Relaxed structures from a DFT study of interstitial C near the interface of Al2O3 on 4H-SiC(0001)

They can include metastable forms and reference structures, such as a clean host or a free molecule. Learned potentials proposed many of the starting structures, and made any amorphous part.

A periodic cell (Al50C76H4O81Si75, charge +1, net moment 1 μB), relaxed in r2SCAN:
286
Lattice="11.0974 0 0 -0.4268 11.0892 0 0.2194 0.2714 24.2736" pbc="T T T"
C 8.18 0.802 0.123
C 10.348 3.091 0.232
C 7.392 3.758 0.207
C 6.481 6.677 0.244
C 0.428 8.232 0.207
C 5.577 9.624 0.188
C 0.071 0.114 0.294
C 5.189 1.484 0.308
C 3.411 7.559 0.335
C 8.677 8.935 0.271
C 2.58 10.491 0.304
C 2.224 2.37 0.356
C 4.133 4.731 0.425
C 1.237 5.286 0.36
C 9.442 6.006 0.426
Si 6.502 0.244 0.818
Si 8.65 2.516 0.8
Si 5.771 3.171 0.822
Si 6.902 8.427 0.809
Si 0.466 1.854 0.909
Si 7.733 5.472 0.921
Si 1.681 7.05 0.886
Si 3.917 9.254 0.945
Si 0.868 9.913 0.901
Si 9.01 10.699 0.857
Si 3.493 1.096 0.982
Si 4.787 6.39 0.958
Si 9.91 7.721 0.997
Si 2.485 4.094 1.056
Si 10.669 4.763 1.056
C 6.469 0.316 2.733
C 8.603 2.539 2.731
C 5.589 3.308 2.712
C 6.906 8.466 2.733
C 3.468 1.085 2.824
C 0.491 1.827 2.795
C 7.729 5.494 2.8
C 4.743 6.296 2.816
C 1.741 6.992 2.79
C 3.89 9.235 2.811
C 0.91 9.946 2.789
C 9.028 10.691 2.758
C 2.592 4.051 2.876
C 10.71 4.765 2.888
C 9.878 7.728 2.85
Si 1.753 0.578 3.434
Si 9.869 1.32 3.412
Si 6.897 2.046 3.371
Si 3.9 2.811 3.433
Si 8.993 4.255 3.448
Si 6.024 5.029 3.414
Si 8.16 7.23 3.427
Si 5.195 8.01 3.433
Si 2.182 8.718 3.436
Si 10.297 9.461 3.434
Si 7.325 10.188 3.396
Si 4.341 10.942 3.433
Si 0.887 3.531 3.495
Si 3.032 5.796 3.454
Si 0.051 6.501 3.48
C 1.76 0.579 5.317
C 9.869 1.323 5.307
C 6.878 2.058 5.274
C 3.902 2.805 5.314
C 9.005 4.268 5.328
C 6.019 5.016 5.301
C 3.04 5.767 5.332
C 8.156 7.233 5.315
C 5.181 7.987 5.317
C 2.188 8.71 5.323
C 10.298 9.46 5.318
C 7.313 10.188 5.292
C 4.325 10.936 5.313
C 0.905 3.532 5.357
C 0.055 6.494 5.35
Si 6.46 0.33 5.928
Si 3.469 1.074 5.941
Si 8.579 2.545 5.94
Si 5.61 3.294 5.936
Si 7.729 5.509 5.944
Si 4.751 6.256 5.949
Si 9.865 7.733 5.949
Si 6.885 8.47 5.95
Si 9.014 10.687 5.939
Si 0.478 1.803 5.958
Si 2.618 4.035 5.957
Si 10.716 4.766 5.968
Si 1.76 6.989 5.97
Si 3.896 9.21 5.953
Si 0.908 9.941 5.951
C 6.451 0.324 7.808
C 3.467 1.071 7.819
C 0.483 1.799 7.833
C 8.573 2.543 7.824
C 5.613 3.294 7.817
C 2.62 4.026 7.835
C 10.719 4.76 7.842
C 7.737 5.512 7.82
C 4.752 6.249 7.83
C 1.762 6.976 7.846
C 9.867 7.731 7.821
C 6.878 8.464 7.828
C 3.892 9.204 7.838
C 0.911 9.93 7.83
C 9.011 10.684 7.819
Si 5.18 1.565 8.439
Si 8.145 0.814 8.454
Si 2.195 2.3 8.463
Si 10.286 3.025 8.453
Si 7.315 3.801 8.471
Si 4.331 4.521 8.459
Si 1.332 5.247 8.477
Si 9.441 6.011 8.464
Si 6.463 6.735 8.476
Si 3.469 7.476 8.475
Si 0.476 8.203 8.47
Si 8.583 8.957 8.461
Si 5.602 9.691 8.477
Si 2.612 10.439 8.47
Si 10.727 11.157 8.455
C 8.124 0.805 10.346
C 5.178 1.573 10.307
C 10.274 3.007 10.329
C 9.457 6.021 10.332
C 8.576 8.959 10.333
C 10.731 11.139 10.336
C 2.201 2.3 10.367
C 7.323 3.817 10.382
C 4.33 4.511 10.35
C 1.33 5.225 10.376
C 6.467 6.726 10.358
C 3.459 7.465 10.368
C 0.484 8.185 10.36
C 5.591 9.682 10.379
C 2.611 10.445 10.37
Si 0.478 1.784 10.92
Si 8.558 2.525 10.91
Si 5.623 3.288 10.938
Si 9 10.676 10.924
Si 6.411 0.322 10.991
Si 3.49 1.084 10.969
Si 2.626 4.022 10.959
Si 10.691 4.746 10.959
Si 7.785 5.56 11.049
Si 4.765 6.242 10.968
Si 1.753 6.94 10.978
Si 9.859 7.741 10.975
Si 6.876 8.446 11.015
Si 3.884 9.188 10.97
Si 0.909 9.903 10.971
H 0.511 1.739 12.395
O 10.581 4.672 12.541
H 4.731 6.212 12.459
O 6.195 0.39 12.625
O 3.631 1.165 12.645
O 8.44 2.466 12.571
O 5.608 3.207 12.608
O 2.774 4.025 12.638
O 1.826 6.884 12.639
O 9.745 7.906 12.628
O 6.909 8.308 12.613
O 3.778 9.277 12.618
O 0.889 9.701 12.616
O 9.073 10.746 12.557
O 7.995 5.716 12.68
Al 4.259 10.845 13.483
Al 4.015 2.906 13.567
Al 8.109 7.434 13.564
Al 6.901 2.345 13.748
Al 9.35 4.098 13.662
Al 1.995 8.48 13.688
Al 10.163 9.437 13.701
Al 9.573 1.047 13.771
Al 2.551 5.42 13.936
O 10.329 2.622 14.15
O 10.488 11.121 14.424
O 7.967 1.024 14.611
O 5.132 1.931 14.633
O 7.729 3.76 14.6
O 8.692 8.919 14.625
O 2.708 10.128 14.598
O 3.933 4.391 14.733
O 2.873 7.077 14.731
O 0.457 8.73 14.773
O 2.042 1.682 14.889
Al 1.106 11.059 14.865
O 1.264 4.548 14.963
O 9.753 5.236 15.04
Al 0.711 2.8 15.066
O 5.156 10.445 15.129
O 7.613 6.824 15.24
Al 7.939 5.138 15.716
Al 6.689 11.165 15.771
Al 0.126 5.486 15.967
Al 3.82 9.593 16.046
Al 4.733 1.359 16.242
Al 8.143 8.374 16.217
Al 4.437 4.387 16.417
Al 2.838 7.145 16.486
O 10.958 2.366 16.644
O 0.97 6.87 16.637
Al 0.371 8.597 16.593
O 0.588 10.648 16.608
O 6.224 4.387 16.763
O 4.535 7.984 16.806
O 2.309 8.858 16.843
O 6.396 1.363 16.882
O 7.368 10.003 16.901
O 3.455 11.096 16.999
O 4.049 2.764 17.125
O 9.7 8.427 17.155
O 8.883 5.049 17.305
O 3.251 5.521 17.268
Al 0.238 0.907 17.543
O 0.332 4.681 17.622
Al 6.841 2.935 17.657
Al 10.019 3.553 17.739
O 7.309 7.433 17.714
Al 1.924 10.411 17.849
O 8.513 2.596 18.067
Al 5.64 7.744 18.169
Al 8.686 6.481 18.334
O 1.846 1.07 18.376
Al 1.863 5.147 18.387
Al 3.289 2.079 18.562
O 0.574 9.065 18.621
O 9.664 11.211 18.553
Al 7.116 10.281 18.676
O 5.555 9.428 18.887
Al 9.897 9.07 18.972
O 2.374 3.527 19.192
O 4.664 1.105 19.336
O 10.588 2.631 19.251
O 2.714 9.921 19.331
Al 9.143 1.452 19.388
O 6.165 3.424 19.352
O 9.831 7.249 19.433
O 5.377 6.416 19.473
O 7.362 0.784 19.558
O 1.653 6.415 19.649
O 8.191 9.299 19.622
Al 4.313 10.42 19.643
O 8.18 5.494 19.737
Al 1.769 8.385 19.823
Al 6.522 5.09 19.894
Al 0.993 2.806 20.08
Al 5.951 1.937 20.358
O 3.338 8.027 20.654
Al 9.428 6.28 20.916
O 1.433 1.303 20.989
Al 4.453 6.814 21.003
O 10.2 9.681 20.981
O 9.57 1.144 21.213
O 0.717 4.141 21.198
O 4.252 2.292 21.433
Al 1.489 5.81 21.388
Al 8.502 9.18 21.413
O 4.49 10.266 21.414
Al 11.097 0.252 21.501
O 3.402 5.383 21.497
O 1.369 9.079 21.517
O 6.519 5.175 21.722
O 11.022 6.834 21.736
O 8.296 7.394 21.739
O 7.14 2.32 21.793
O 5.714 7.843 21.835
O 9.264 4.667 22.01
Al 3.031 9.256 22.041
O 7.24 10.341 21.978
Al 2.826 1.279 22.128
Al 3.774 3.798 22.232
Al 8.212 0.933 22.381
Al 7.647 3.95 22.489
Al -0.014 8.527 22.513
Al 5.726 9.564 22.485
Al 6.881 6.779 22.568
Al 10.857 4.189 22.727
O 0.474 0.427 23.139
O 2.521 2.737 23.131
O 9.364 9.189 23.132
O 2.77 10.877 23.059
O 1.243 5.263 23.214
O 3.568 8.035 23.185
H 5.373 1.736 23.489
H 9.714 6.31 23.612
C 4.878 4.314 23.695

A periodic cell (Al50C76H4O81Si75, charge +1, net moment 1 μB), relaxed in r2SCAN:
286
Lattice="11.0974 0 0 -0.4268 11.0892 0 0.2194 0.2714 24.2736" pbc="T T T"
C 4.327 4.289 0.029
C 8.204 0.793 0.119
Si 4.878 6.006 0.085
C 6.59 6.654 0.058
C 10.362 3.095 0.196
C 7.356 3.738 0.174
C 0.505 8.227 0.196
C 5.686 9.654 0.243
C 0.066 0.084 0.286
C 5.219 1.489 0.334
C 8.705 8.905 0.278
C 2.586 10.548 0.324
C 2.236 2.358 0.36
C 1.318 5.251 0.363
C 9.505 5.987 0.418
Si 3.939 9.221 0.685
Si 6.534 0.258 0.839
Si 8.641 2.513 0.766
Si 5.671 3.226 0.816
C 3.567 7.134 0.828
Si 6.913 8.411 0.789
Si 0.479 1.842 0.861
Si 7.772 5.437 0.854
Si 1.667 6.992 0.948
Si 0.898 9.927 0.91
Si 9.014 10.685 0.865
Si 3.518 1.107 0.993
Si 2.668 4.071 0.962
Si 10.729 4.737 1.049
Si 9.947 7.705 0.99
C 4.296 6.544 1.765
C 8.607 2.532 2.713
C 5.604 3.301 2.735
C 6.894 8.429 2.73
C 3.874 9.221 2.731
C 6.477 0.316 2.751
C 3.473 1.096 2.834
C 0.495 1.812 2.765
C 2.634 4.061 2.832
C 7.723 5.493 2.76
C 1.706 6.982 2.845
C 9.876 7.72 2.847
C 0.912 9.941 2.795
C 9.023 10.673 2.764
C 10.72 4.753 2.882
C 4.714 6.276 3.028
Si 1.759 0.576 3.425
Si 9.871 1.312 3.395
Si 6.901 2.04 3.374
Si 3.919 2.812 3.447
Si 8.998 4.24 3.426
Si 6.065 4.976 3.45
Si 8.155 7.217 3.421
Si 2.189 8.722 3.436
Si 10.298 9.454 3.434
Si 7.322 10.175 3.391
Si 4.333 10.927 3.398
Si 0.909 3.515 3.456
Si 0.023 6.492 3.501
Si 5.191 8.098 3.469
Si 2.925 5.752 3.559
C 1.758 0.569 5.311
C 9.868 1.313 5.296
C 6.88 2.047 5.281
C 3.902 2.799 5.328
C 0.912 3.519 5.335
C 9.002 4.257 5.315
C 6.026 5.005 5.323
C 8.153 7.219 5.314
C 5.175 7.989 5.341
C 2.188 8.699 5.33
C 10.296 9.447 5.319
C 7.311 10.171 5.291
C 4.32 10.919 5.298
C 3.016 5.745 5.397
C 0.042 6.481 5.365
Si 6.456 0.316 5.921
Si 3.467 1.06 5.935
Si 0.477 1.791 5.946
Si 8.579 2.533 5.936
Si 5.613 3.277 5.949
Si 0.905 9.933 5.949
Si 9.013 10.677 5.933
Si 2.61 4.004 5.984
Si 10.715 4.748 5.961
Si 7.736 5.497 5.954
Si 4.75 6.246 5.965
Si 1.741 6.989 5.995
Si 9.858 7.724 5.955
Si 6.89 8.461 5.958
Si 3.886 9.21 5.965
C 6.446 0.309 7.806
C 3.465 1.056 7.816
C 0.48 1.788 7.826
C 8.572 2.531 7.822
C 5.611 3.28 7.827
C 10.716 4.743 7.837
C 7.738 5.498 7.827
C 4.749 6.236 7.84
C 9.862 7.72 7.825
C 6.875 8.45 7.834
C 3.888 9.192 7.846
C 0.907 9.92 7.828
C 9.007 10.672 7.815
C 2.614 4.007 7.853
C 1.754 6.966 7.862
Si 5.176 1.549 8.441
Si 8.141 0.801 8.451
Si 2.189 2.28 8.467
Si 10.284 3.01 8.45
Si 7.314 3.786 8.476
Si 4.328 4.505 8.468
Si 1.325 5.232 8.483
Si 9.442 5.996 8.466
Si 6.462 6.721 8.483
Si 3.465 7.465 8.483
Si 0.469 8.196 8.475
Si 8.579 8.947 8.463
Si 5.598 9.679 8.481
Si 2.607 10.427 8.472
Si 10.722 11.146 8.45
C 8.12 0.791 10.345
C 5.173 1.557 10.309
C 10.271 2.992 10.325
C 9.456 6.005 10.333
C 8.572 8.946 10.334
C 10.726 11.127 10.331
C 2.195 2.282 10.369
C 7.32 3.801 10.389
C 4.327 4.496 10.358
C 1.323 5.21 10.38
C 6.463 6.712 10.361
C 3.455 7.452 10.373
C 0.479 8.175 10.36
C 5.587 9.668 10.384
C 2.608 10.43 10.368
Si 0.471 1.77 10.921
Si 8.559 2.509 10.911
Si 5.618 3.27 10.944
Si 8.997 10.662 10.922
Si 6.407 0.308 10.993
Si 3.484 1.067 10.966
Si 2.62 4.005 10.961
Si 10.685 4.728 10.963
Si 4.761 6.228 10.974
Si 1.746 6.927 10.975
Si 9.856 7.726 10.972
Si 6.872 8.432 11.018
Si 3.879 9.175 10.974
Si 0.906 9.894 10.966
Si 7.781 5.546 11.051
H 0.496 1.727 12.396
O 10.57 4.636 12.544
H 4.729 6.198 12.465
O 6.194 0.384 12.629
O 3.621 1.145 12.64
O 8.452 2.444 12.573
O 5.599 3.177 12.614
O 2.763 3.999 12.637
O 1.815 6.871 12.631
O 9.745 7.887 12.621
O 6.905 8.296 12.615
O 3.768 9.265 12.623
O 0.894 9.701 12.608
O 9.078 10.731 12.555
O 7.984 5.707 12.678
Al 4.253 10.843 13.495
Al 3.999 2.866 13.571
Al 8.106 7.415 13.56
Al 6.892 2.309 13.739
Al 9.347 4.054 13.67
Al 2.007 8.461 13.669
Al 10.161 9.42 13.685
Al 9.574 1.022 13.78
Al 2.548 5.384 13.937
O 10.325 2.592 14.188
O 10.484 11.095 14.434
O 7.962 1.001 14.606
O 5.108 1.874 14.636
O 7.715 3.73 14.588
O 8.693 8.898 14.609
O 2.718 10.122 14.605
O 3.926 4.346 14.725
O 2.876 7.043 14.713
O 0.463 8.712 14.736
O 2.048 1.648 14.89
Al 1.106 11.025 14.865
O 1.258 4.513 14.963
O 9.738 5.204 15.039
Al 0.719 2.763 15.088
O 5.15 10.426 15.136
O 7.62 6.803 15.236
Al 7.924 5.107 15.704
Al 6.683 11.148 15.767
Al 0.112 5.456 15.954
Al 3.818 9.555 16.046
Al 8.158 8.366 16.207
Al 4.721 1.302 16.257
Al 4.423 4.331 16.408
Al 2.829 7.108 16.47
Al 0.368 8.574 16.538
O 0.951 6.845 16.603
O 0.615 10.596 16.607
O 11.015 2.322 16.688
O 6.205 4.34 16.753
O 4.527 7.959 16.779
O 2.288 8.81 16.8
O 6.386 1.335 16.892
O 7.377 9.988 16.88
O 4.006 2.708 17.111
O 9.72 8.471 17.122
O 3.5 11.018 17.08
O 3.241 5.479 17.232
O 8.846 4.989 17.302
Al 0.275 0.838 17.556
O 0.306 4.671 17.611
Al 6.857 2.908 17.663
O 7.306 7.411 17.691
Al 10.027 3.512 17.752
Al 1.932 10.282 17.894
O 8.53 2.545 18.056
Al 5.642 7.759 18.13
Al 8.634 6.413 18.324
O 1.87 0.931 18.435
Al 1.856 5.125 18.353
Al 3.231 2.057 18.558
Al 7.118 10.299 18.65
O 9.673 11.198 18.553
O 0.572 9.083 18.677
O 5.566 9.437 18.842
Al 9.877 9.053 18.945
O 2.328 3.504 19.152
O 10.575 2.661 19.307
O 6.159 3.419 19.333
O 9.848 7.19 19.331
O 2.854 9.601 19.282
O 4.574 1.154 19.423
Al 9.161 1.43 19.415
O 7.341 0.786 19.549
O 5.292 6.456 19.453
O 1.757 6.423 19.577
O 8.17 9.284 19.571
Al 4.32 10.456 19.556
O 8.11 5.503 19.747
Al 6.449 5.087 19.887
Al 1.669 8.357 19.924
Al 0.97 2.897 20.145
Al 5.951 1.975 20.404
Al 9.5 6.318 20.861
Al 4.344 6.852 20.964
O 10.134 9.63 20.951
O 1.488 1.421 21.05
O 9.624 1.051 21.194
O 0.737 4.291 21.177
O 2.912 7.822 21.205
O 4.441 10.319 21.308
Al 1.627 5.941 21.399
Al 8.442 9.215 21.378
O 3.492 5.364 21.535
O 1.28 9.534 21.483
Al 10.803 11.261 21.452
O 4.433 2.475 21.568
O 0.047 7.017 21.609
O 8.315 7.423 21.595
O 6.481 5.119 21.731
O 7.243 2.324 21.763
O 5.631 7.802 21.78
O 9.311 4.76 21.993
O 7.154 10.317 21.965
Al 2.954 1.479 22.104
Al 2.943 9.524 22.066
Al 8.252 0.881 22.371
Al 6.931 6.793 22.387
Al 3.97 3.959 22.515
Al 7.716 3.95 22.46
Al -0.034 8.665 22.478
Al 5.564 9.554 22.543
Al 10.909 4.273 22.718
O 2.572 2.86 23.148
O 9.323 9.111 23.13
O 2.719 11.113 23.088
O -0.111 11.332 23.139
O 1.242 5.385 23.209
O 3.954 8.936 23.327
H 5.407 1.748 23.513
H 9.768 6.32 23.603

A periodic cell (Al50C76H4O81Si75, charge +1, net moment 1 μB), relaxed in r2SCAN:
286
Lattice="11.0974 0 0 -0.4268 11.0892 0 0.2194 0.2714 24.2736" pbc="T T T"
C 4.25 4.322 0.006
C 8.163 0.76 0.117
C 6.501 6.616 0.132
C 10.311 3.043 0.211
C 7.301 3.707 0.201
Si 4.662 6.127 0.173
C 0.412 8.169 0.201
C 5.571 9.589 0.155
C 0.043 0.05 0.282
C 5.164 1.475 0.308
C 8.654 8.873 0.259
C 2.574 10.425 0.252
C 2.196 2.292 0.355
C 1.273 5.194 0.359
C 9.435 5.94 0.436
Si 6.473 0.226 0.797
Si 8.594 2.482 0.785
Si 5.597 3.236 0.804
Si 1.691 6.973 0.816
Si 6.862 8.364 0.774
Si 3.913 9.122 0.835
Si 8.986 10.645 0.848
Si 0.444 1.801 0.874
Si 7.705 5.399 0.894
Si 0.861 9.856 0.871
Si 3.479 1.026 0.957
Si 2.631 4.02 0.954
Si 10.688 4.7 1.044
Si 9.893 7.662 0.986
C 4.661 6.372 1.889
C 6.463 0.259 2.721
C 8.596 2.491 2.725
C 5.592 3.246 2.74
C 6.893 8.402 2.725
C 3.465 1.027 2.81
C 0.49 1.772 2.772
C 2.638 4.005 2.824
C 7.714 5.439 2.8
C 1.77 6.935 2.757
C 9.873 7.674 2.844
C 3.885 9.15 2.753
C 0.915 9.889 2.77
C 9.023 10.637 2.752
C 10.72 4.711 2.878
C 4.814 6.205 3.173
Si 1.753 0.524 3.416
Si 9.868 1.273 3.397
Si 6.891 1.988 3.364
Si 3.914 2.753 3.439
Si 9.003 4.202 3.439
Si 8.155 7.174 3.43
Si 2.188 8.663 3.418
Si 10.299 9.411 3.421
Si 7.324 10.137 3.384
Si 4.332 10.88 3.401
Si 0.91 3.476 3.455
Si 6.1 4.865 3.531
Si 2.947 5.699 3.519
Si 0.055 6.452 3.458
Si 5.211 8.039 3.505
C 1.764 0.531 5.307
C 9.876 1.279 5.298
C 6.886 2.003 5.279
C 3.911 2.755 5.325
C 0.925 3.486 5.333
C 9.019 4.222 5.327
C 0.068 6.451 5.338
C 8.16 7.186 5.324
C 2.2 8.663 5.315
C 10.305 9.415 5.309
C 7.321 10.141 5.288
C 4.327 10.883 5.297
C 6.056 4.947 5.384
C 3.041 5.715 5.371
C 5.197 7.97 5.375
Si 6.464 0.278 5.925
Si 3.472 1.023 5.938
Si 0.486 1.759 5.946
Si 8.587 2.498 5.939
Si 9.875 7.69 5.945
Si 0.914 9.897 5.945
Si 9.023 10.645 5.932
Si 5.621 3.224 5.971
Si 2.626 3.971 5.974
Si 10.733 4.719 5.957
Si 7.76 5.461 5.978
Si 4.772 6.214 5.979
Si 1.76 6.956 5.982
Si 6.906 8.435 5.975
Si 3.896 9.178 5.975
C 6.454 0.278 7.811
C 3.474 1.027 7.821
C 0.491 1.762 7.827
C 8.582 2.503 7.826
C 5.62 3.243 7.842
C 2.629 3.983 7.846
C 10.732 4.721 7.837
C 7.757 5.472 7.844
C 9.879 7.693 7.821
C 6.892 8.424 7.849
C 0.919 9.891 7.828
C 9.018 10.645 7.816
C 4.762 6.21 7.851
C 1.77 6.939 7.854
C 3.893 9.167 7.855
Si 8.15 0.773 8.455
Si 5.184 1.517 8.454
Si 2.201 2.257 8.469
Si 10.295 2.987 8.453
Si 7.326 3.759 8.483
Si 4.339 4.478 8.474
Si 1.342 5.209 8.481
Si 9.459 5.975 8.473
Si 6.478 6.695 8.495
Si 3.476 7.439 8.491
Si 0.484 8.168 8.476
Si 8.596 8.921 8.47
Si 5.608 9.65 8.49
Si 2.615 10.403 8.482
Si 10.732 11.12 8.452
C 8.126 0.77 10.348
C 5.184 1.536 10.32
C 10.28 2.977 10.334
C 9.472 5.992 10.338
C 8.587 8.928 10.342
C 10.736 11.108 10.333
C 2.206 2.268 10.374
C 7.331 3.784 10.391
C 4.337 4.476 10.361
C 1.341 5.196 10.377
C 6.478 6.689 10.375
C 3.467 7.432 10.383
C 0.493 8.155 10.366
C 5.594 9.643 10.391
C 2.616 10.414 10.381
Si 0.483 1.752 10.923
Si 8.562 2.491 10.916
Si 5.629 3.254 10.947
Si 9.005 10.649 10.929
Si 6.414 0.283 11.005
Si 3.495 1.055 10.983
Si 2.631 3.992 10.969
Si 10.705 4.718 10.961
Si 4.773 6.206 10.981
Si 1.76 6.909 10.989
Si 9.87 7.713 10.988
Si 6.885 8.413 11.023
Si 3.885 9.156 10.988
Si 0.913 9.875 10.974
Si 7.802 5.526 11.059
H 0.512 1.705 12.397
O 10.609 4.672 12.543
H 4.738 6.177 12.472
O 6.186 0.336 12.632
O 8.433 2.436 12.573
O 5.61 3.193 12.615
O 2.77 4.011 12.646
O 9.76 7.893 12.639
O 6.919 8.275 12.62
O 3.756 9.251 12.639
O 0.889 9.683 12.617
O 9.079 10.74 12.561
O 3.634 1.147 12.658
O 8.034 5.682 12.69
O 1.835 6.863 12.651
Al 4.252 10.829 13.495
Al 4.004 2.908 13.586
Al 8.132 7.434 13.578
Al 9.354 4.147 13.664
Al 2.004 8.492 13.699
Al 10.176 9.45 13.709
Al 9.57 1.07 13.758
Al 6.909 2.376 13.77
Al 2.551 5.445 13.936
O 10.325 2.65 14.132
O 10.499 11.148 14.41
O 7.967 1.043 14.615
O 5.143 1.961 14.65
O 7.741 3.782 14.604
O 8.702 8.927 14.623
O 2.71 10.161 14.62
O 3.936 4.42 14.731
O 2.872 7.11 14.742
O 0.467 8.754 14.793
O 2.05 1.733 14.872
Al 1.111 11.107 14.873
Al 0.705 2.843 15.048
O 1.264 4.587 14.966
O 9.759 5.274 15.046
O 5.149 10.473 15.148
O 7.609 6.84 15.243
Al 7.929 5.157 15.729
Al 6.685 11.193 15.776
Al 0.132 5.528 15.977
Al 3.822 9.63 16.079
Al 8.136 8.401 16.218
Al 4.741 1.396 16.257
Al 4.443 4.428 16.415
Al 2.844 7.185 16.498
O 10.944 2.418 16.618
Al 0.369 8.636 16.614
O 0.592 10.714 16.61
O 0.982 6.909 16.657
O 6.233 4.414 16.756
O 4.536 8.015 16.807
O 6.4 1.39 16.899
O 2.321 8.907 16.895
O 7.37 10.03 16.893
O 3.47 11.14 17.043
O 4.056 2.807 17.125
O 9.691 8.465 17.148
O 8.881 5.081 17.308
O 3.256 5.559 17.275
Al 0.218 0.975 17.544
O 0.332 4.721 17.63
Al 6.844 2.966 17.672
Al 10.021 3.592 17.734
O 7.289 7.462 17.714
Al 1.906 10.494 17.863
O 8.518 2.636 18.07
Al 5.624 7.792 18.189
Al 8.655 6.504 18.34
O 1.827 1.167 18.358
Al 1.863 5.195 18.396
O 9.652 11.241 18.536
Al 3.279 2.157 18.565
O 0.558 9.097 18.585
Al 7.107 10.335 18.665
O 5.528 9.506 18.852
Al 9.878 9.104 18.959
O 10.611 2.636 19.22
O 2.379 3.593 19.202
O 6.163 3.465 19.345
O 4.615 1.211 19.418
Al 9.139 1.484 19.386
O 9.829 7.263 19.411
O 2.619 10.122 19.416
O 5.371 6.465 19.499
O 7.358 0.829 19.553
O 8.168 9.323 19.596
Al 4.284 10.497 19.609
O 8.149 5.515 19.743
O 1.656 6.452 19.675
Al 1.747 8.413 19.763
Al 6.487 5.119 19.91
Al 1.003 2.841 20.073
Al 5.932 2.027 20.41
O 3.41 8.179 20.411
Al 9.433 6.288 20.893
O 10.181 9.723 20.942
O 1.477 1.363 21.015
Al 4.368 6.91 20.982
O 9.595 1.185 21.2
O 0.668 4.175 21.17
Al 1.469 5.822 21.412
O 1.324 9.046 21.434
Al 8.509 9.206 21.385
O 4.518 10.352 21.385
Al 11.126 0.278 21.474
O 4.368 2.509 21.552
O 3.395 5.48 21.561
O 8.266 7.421 21.637
O 6.463 5.145 21.75
O 10.993 6.827 21.745
O 7.174 2.333 21.791
O 5.642 7.855 21.892
Al 2.98 9.405 21.866
O 9.238 4.686 22.011
O 7.255 10.361 21.956
Al 2.939 1.409 22.09
Al 8.24 0.945 22.371
Al 7.647 3.949 22.5
Al 3.855 3.993 22.502
Al 6.901 6.785 22.472
Al -0.014 8.517 22.508
Al 5.734 9.61 22.451
Al 10.832 4.176 22.713
O 3.266 8.066 22.924
O 2.731 10.941 22.993
O 0.38 0.305 23.13
O 2.535 2.77 23.146
O 9.342 9.113 23.115
O 1.222 5.228 23.206
H 5.357 1.746 23.487
H 9.701 6.258 23.621
C 3.579 7.756 24.269
